Calculated properties

With r2SCAN ΔSCF, we obtain for a Si-for-Al substitution adjacent to the O self-interstitial (Si_Al–O_i) in alpha-Al2O3 [R-3c] (charge +1, atom: O with 1 O at 1.42 Å, 1 Si at 1.65 Å and 1 Al at 2.19 Å, part of the defect) (remark: such values missed their lab check) a ΔBE(O 1s) vs. defect-free bulk of 1.96 eV, an initial-state term of ΔE_B(O 1s) (defective minus perfect crystal) of 2.04 eV and a screening contribution to the O 1s binding-energy shift with respect to the pristine crystal of -0.08 eV.
With HSE06 (relaxed in HSE06), we obtain for fluorine substituting for oxygen in amorphous indium gallium zinc oxide (In:Ga:Zn = 2:3:1) (O site with Ga–O = 1.87 Å and In–O = 2.12, 2.14 Å before defect formation) (remark: a learned potential made the glass; not checked against measurements; one site in one model) a reaction energy for filling the oxygen vacancy with ½F2 (charge state 0 → +1, Fermi level at the CBM, negative if favorable) of -4.07 eV and a reaction energy for filling the oxygen vacancy with ½F2 (charge state +2 → +1, Fermi level at the CBM, negative if favorable) of -4.39 eV.
Calculations on AlCl3 on GaN(0001) carrying F at a 3:4 ratio to the top Ga atoms (coverage 0.95 per nm², reacted: split into AlCl2 (on F and Ga) and Cl (on Ga), 1 Al-Cl bond opened) with ωB97M-V//r2SCAN+rVV10 (remark: not checked against measurements; the slab has an unscreened polarization field; counts from the monomer, though the vapour can be largely dimers; other products may be lower) yield a reaction energy for chemisorption from the gas, with reaction at the surface (negative = exothermic) of -3.79 eV.
Calculations on bond scission in SiBrI3* yielding SiBrI2* + I* on Si-terminated TiSi(210) (axes chosen so that b < c < a) with harmonic transition-state theory on optB88-vdW//rev-vdW-DF2 (remark: the same calculation in rev-vdW-DF2 missed its lab check on barriers; an adsorbate has partly split; it probably has a faster way to split; further bonds break past the saddle) yield a log10 k_fwd (s⁻¹) at 200 °C of 10.7, a log10 k_fwd (s⁻¹) at 300 °C of 11.0 and a log10 k_fwd (s⁻¹) at 400 °C of 11.2.
Calculations on *Zn(C2H5)Cl → *Zn(C2H5) + *Cl over Mo(110) with r2SCAN+rVV10//rev-vdW-DF2 (remark: the same calculation in rev-vdW-DF2 missed its lab check; no saddle, as the path falls straight to the products; a reactant or product has no intact minimum) yield a highest energy on the proposed pathway, relative to the vapor-phase reactant of -1.96 eV.
Calculations on gaseous SOCl⁻ (triplet, anion of: chlorooxosulfur) with ωB97M-V//ωB97X-D3(BJ) (remark: a ground state's spin is unsure) yield a S–T gap E_singlet − E_triplet (without ZPVE) of 0.00 eV.
Calculations on an In atom (with a share of the trapped electrons; neighbours O at 2.14, 2.16 and 2.19 Å; nearest metal Zn at 2.57 Å; 2.28 Å from the defect) at an O vacancy (charge 0; the missing O was bonded to 1 In, 1 Ga and 2 Zn; nearest metals Zn at 2.1 Å, Ga at 2.2 Å, In at 2.3 Å, Zn at 2.4 Å and Zn at 3.0 Å) in underdense amorphous InGaZnO4 of density 4.75 g/cm³ with LAK ΔSCF on r2SCAN geometries (remark: not checked against measurements; a learned potential made the glass) yield a XPS chemical shift ΔE_b of the In 3d level relative to its mean in the defect-free film of -0.57 eV.
Calculations on an extra aluminum atom in porous organosilicate glass (SiCOH) with a 2:3 methyl-to-Si ratio (charge state q = +1, lowest-energy site per supercell, averaged over supercells) with r²SCAN (remark: this method missed its lab check; the glass is a bond-switching model) yield a shortest Al–X distance (X = any atom) of 1.57 Å.
With ωB97X-D3(BJ), we obtain for the transition state of the gas-phase oxidative addition IrCp(CO) + NH3 → IrH(NH2)Cp(CO) (along the singlet reaction coordinate) an imag. freq. (abs. value) of 1294 cm^-1 and a net charge of the first reactant fragment from Hirshfeld population analysis of 0.03 e.
Calculations on the gas-phase DEA reaction CHI2 + e⁻ → CI2⁻ + H with PBE0-D3(BJ)//ωB97X-D3(BJ) (remark: not checked against measurements) yield a thermodynamic threshold energy at 0 K of 1.63 eV.
Calculations on the reaction PF* → F* + P* on Al/Ni-terminated NiAl(110) with rev-vdW-DF2 (remark: not checked against measurements) yield a reaction energy for separately adsorbed reactants and products of -0.68 eV.
Calculations on an extra potassium atom in porous organosilicate glass (SiCOH) with a 2:3 methyl-to-Si ratio (lowest-energy site per supercell, averaged over supercells) with DD-PBE0 on r2SCAN geometries (remark: not checked against measurements; the glass is a bond-switching model; charge or spin leaves the guest in some cells) yield an ε(+/0) − E_v of 8.36 eV.
Calculations on perovskite SrTiO3 with 2 Gd for Sr and 1 Sr vacancy in 4 formula units (lowest arrangement found, stress-free, space group Pm, pseudocubic axes a ≤ b ≤ c) with DFT-LDA (remark: not checked against measurements) yield a lattice parameter along the a axis of 3.761 Å, a length of lattice vector b of 3.789 Å, a lattice parameter c of 3.823 Å, a V/Z of 54.47 Å^3, a ⟨B–X–B⟩ angle (B = octahedral cation, X = bridging anion) of 154.6 deg and a largest deviation of α, β or γ from 90° of 1.0 deg.
With harmonic transition-state theory on optB88-vdW//rev-vdW-DF2, we obtain for the reaction CH3C(O)NCH* → CH3C(O)NC* + H* on Cu(111) (remark: the same calculation in rev-vdW-DF2 missed its lab check on barriers) a log10 k_fwd (s⁻¹) at 200 °C of 6.5, a log10 k_fwd (s⁻¹) at 300 °C of 7.9, a log10 k_fwd (s⁻¹) at 400 °C of 8.9 and a log10 of the reverse reaction rate per site in s⁻¹ at unit coverages and 300 °C of 6.8.
With scalar-relativistic Hartree-Fock, we obtain for the antimony–barium neutral-atom pair in isolation (lowest potential curve found, separated-atom asymptote set to zero) (remark: not checked against measurements) an interaction energy at a separation of 1.4 Å of 78.73 eV, an interaction energy at a separation of 1.5 Å of 56.28 eV, an interaction energy at a separation of 1.6 Å of 40.14 eV, an interaction energy at a separation of 1.8 Å of 20.48 eV, an interaction energy at a separation of 2 Å of 10.59 eV and an interaction energy at a separation of 2.2 Å of 5.327 eV.
Calculations on the IrCl2 + Br⁻ channel of DEA to gaseous IrCl2Br with PBE0-D3(BJ)//ωB97X-D3(BJ) (remark: not checked against measurements) yield a thermodynamic threshold energy at 0 K of -1.13 eV.
Calculations on a Sn-for-Mg substitution (Sn_Mg) in MgO (magnesium oxide) (q = +2, without phonon-carrier scattering) with PBEsol (partly with r2SCAN force constants) + T-matrix and Boltzmann transport (remark: the same calculation in r2SCAN missed its lab check on dopants that give free carriers; the defect's scattering is probably a little low) yield a κ_L at room temperature with 1 × 10¹⁷ defects/cm³ of 54.2 W/(m·K), a phonon thermal conductivity at room temperature and a defect density of 1 × 10¹⁸ cm⁻³ of 53.9 W/(m·K), a κ_L at room temperature with 1 × 10¹⁹ defects/cm³ of 51.4 W/(m·K), a lattice thermal conductivity κ_L (300 K, 1e20 defects/cm³) of 38.3 W/(m·K) and a lattice thermal conductivity κ_L (300 K, 1e21 defects/cm³) of 16.4 W/(m·K).
With r²SCAN, we obtain for a Zn atom (bonded to 4 O; 3.80 Å from the defect) at interstitial H (charge +1; as a hydroxyl; nearest metals Zn at 2.2 Å, Zn at 2.4 Å, Zn at 2.4 Å, Ga at 2.6 Å and Zn at 2.8 Å) in amorphous In-Ga-Zn-O (In:Ga:Zn = 1:3:6) (remark: such values missed their lab check; a learned potential made the glass; includes a lasting rearrangement of the glass; the sign means little, as η is near 1) a ⁶⁷Zn C_Q of 14.4 MHz and an EFG tensor asymmetry of 0.92.
With HSE, we obtain for a N interstitial (N_i) in monoclinic HfO2 [P21/c] (total magnetic moment 0 μB for q = +1 and 1 μB for q = 0, metastable configuration at q = +1) (remark: a lower electronic state was found; such energies were too low in their lab check) a vertical electron photoionization energy of the defect in charge state 0 of 5.42 eV.
With rev-vdW-DF2, we obtain for the reaction Al(CH3CH(CH2)CH3)2Br* → Al(CH3CH(CH2)CH3)Br* + CH3CH(CH2)CH3* on Al/Sc-terminated Al3Sc(111) (remark: this method puts whole depositions too far uphill) a reaction energy for separately adsorbed reactants and products of -0.05 eV.
Calculations on SiH2Cl2 on clean β-Si3N4(0001) (0.67 intact molecules per nm²) with r2SCAN+rVV10 (remark: partly dissociated, with a bond stretched by over 18%; the surface is metastable, as it has a lower form; at best metastable, as a reacted form is lower in r2SCAN+rVV10) yield a substrate deformation energy E_def,sub of 1.36 eV, an adsorbate strain energy (distortion/interaction analysis) of 3.77 eV, an interaction term of the adsorption energy, with adsorbate and surface in their deformed geometries of -8.61 eV, an E_ads,nl (nonlocal dispersion part of the adsorption energy) of -0.40 eV, a ΔZPE of adsorption of 0.06 eV and a highest harmonic wavenumber of the adsorbate of 2366 cm^-1.
Calculations on the reaction [C5H7O2]* + Ru(tmm)(CO)3 → [C5H7O2]Ru(tmm)(CO)2* + CO (Ru(tmm)(CO)3 = tricarbonyl(trimethylenemethane)ruthenium) at a full inhibitor layer of acetylacetone (enol) (bound by Hacac → C5H7O2* + ½ H2; 2.7 per nm²) on W(110) (clean surface) (surface cell area 1.48 nm², p = 10 Pa) with transition-state theory on optB88-vdW//r2SCAN+rVV10 (remark: not checked against measurements; with estimated vibrations) yield an E_a,des of the gaseous product at 250 °C (Arrhenius) of 1.71 eV and a log10 of the desorption rate constant of the gaseous product in s⁻¹ at 250 °C of 0.8.
With ωB97M-V//ωB97X-D3(BJ), we obtain for gas-phase Mo(C6H6)(CO) fragmentation yielding Mo(C6H6) and CO (remark: not checked against measurements; far from the other functionals) a dissociation energy at 0 K of 1.80 eV.
Calculations on N on O's site in amorphous Ga-Zn oxide (Ga:Zn = 1:1) (at an O site originally bonded to Ga at 1.80 Å, Zn at 1.85 Å, Zn at 1.96 Å, Fermi level at the conduction band minimum, against ½N2 and ½O2) with HSE06 (relaxed in HSE06) (remark: a learned potential made the glass; not checked against measurements, and a related check on crystals missed; one site in one model) yield a defect formation energy, q = +1 of 6.12 eV, a defect formation energy, q = 0 of 4.63 eV and a defect formation energy, q = -1 of 3.58 eV.